formula	system	method	remark	core-level Pt 4f7/2 binding energy (from the Fermi level, calibrated to one measured line) [eV]	core-level Pt 4f7/2 binding-energy shift (relative to the substrate's own line) [eV]
clean Pt(111) surface	surface Pt atom (bonded to 9 Pt, and to Cl of the adsorbate; level with the adsorbate-free surface's top heavy atom; one of 3 alike) beside the adsorbed product of the step TiCl4 → TiCl3* + Cl*, adsorbed at a surface density of 0.94 × 10¹⁴ per cm²	RPBE ΔSCF on r2SCAN+rVV10 geometries	its lab check passed, but had no case like this; the program warned about the relaxation's electronic state; the product may have lower forms	70.91	-0.15